According to DFT-LDA, the (100) face of CaBiS2Br in #12 (13.2 Å slab) has a conduction band minimum below the vacuum level of 4.6 eV. According to DFT (PBEsol), the I(Se) defect (7-fold site) in rubidium strontium tin selenide (Rb2SrSn2Se4) in #12 (1/12 substitution) (remark: doubtful) has a calculated largest eigenvalue gap in the neighborhood of the Fermi level of 0.315 eV. At the HSE06 hybrid DFT level, the W(V) defect in hafnium vanadium nitride (Hf2VN3) in #164 (1/4 substitution) (remark: doubtful) shows a substitution energy E_sub of 2.2 eV. At the r2SCAN meta-GGA level, the B(C) defect (next to 6 Ti) in hafnium titanium gallium carbide (HfTiGaC) in #164 (1/8 substitution) shows a substitution energy E_sub of 1.3 eV.